Calculated properties

Q: What does DFT-r2SCAN give for a free-standing 1.76 nm thick (111) film of Rh (Fm-3m) (8 atomic layers, with 8 N atoms/nm² adsorbed in an ordered layer on the top face) (remark: this method missed its lab check on elements' work functions; magnetic here, unlike the bulk, perhaps spuriously; the adsorbed layer is unstable against desorbing as molecules)?
A: The mean work function φ (upper and lower surfaces) is 5.60 eV.

Task: estimate the rev-vdW-DF2 result for atomic iodine adsorbed as a layer on Al/Sc-terminated Al3Sc(111) (simulation cell of 1.16 nm² in the surface plane).
Answer: Φ(θ = 0.9 nm⁻²) 4.48 eV, average net Bader charge on each adsorbate at 0.9 nm^-2 -0.63 e, Φ(θ = 1.7 nm⁻²) 4.50 eV, average net Bader charge on each adsorbate at 1.7 nm^-2 -0.64 e, Φ(θ = 2.6 nm⁻²) 4.56 eV and average net Bader charge on each adsorbate at 2.6 nm^-2 -0.63 e

Q: What does rev-vdW-DF2 give for an adlayer of chd on Ru(0001) (1.59 nm² cell, chd: 1,3-cyclohexadiene)?
A: The Φ(θ = 0.6 nm⁻²) is 4.56 eV, the average net Bader charge on each adsorbate at 0.6 nm^-2 is -0.28 e, the Φ(θ = 1.3 nm⁻²) is 4.05 eV, the average net Bader charge on each adsorbate at 1.3 nm^-2 is -0.35 e, the Φ(θ = 1.9 nm⁻²) is 3.68 eV and the average net Bader charge on each adsorbate at 1.9 nm^-2 is -0.41 e.

Task: estimate the DFT-r2SCAN result for a free-standing 1.19 nm thick (111) film of metallic silver (Fm-3m) (thickness of 5 atomic planes) (remark: this method missed its lab check on elements' work functions).
Answer: workfunction ϕ 4.42 eV

Q: What does rev-vdW-DF2 give for NO/CoSi2(110), Co/Si-terminated surface (simulation cell of 1.21 nm² in the surface plane) (remark: a forced packing, past saturation)?
A: The Φ(θ = 12.4 nm⁻²) is 6.06 eV and the average net Bader charge on each adsorbate at 12.4 nm^-2 is -0.74 e.

Q: What does r²SCAN+rVV10 give for pseudomorphic Ir on Mg(0001) (1 monolayer)?
A: The electronic work function (EWF) is 5.28 eV, the nearest-neighbor distance from the first layer to substrate Mg is 2.57 Å, the layer-resolved Hirshfeld spin moment per atom of the top layer, absolute value is 0.00 μ_B and the ε_d − E_F (top layer) is -1.10 eV.

Q: What does PBEsol on rescaled r²SCAN geometries give for a free-standing 0.84 nm diameter [2-1-10] nanowire of NbSi2 (P6222) (18 atoms per repeat, as Nb6Si12) (remark: this method missed its lab check on elements' work functions; partly reconstructed from the ideal cut)?
A: The workfunction ϕ is 4.58 eV.

Q: What does DFT-r2SCAN give for a free-standing 0.47 nm diameter [111] nanowire of wolfram (Im-3m) (3-atom repeat unit) (remark: this method missed its lab check on elements' work functions; magnetic here, unlike the bulk, perhaps spuriously)?
A: The workfunction ϕ is 4.29 eV.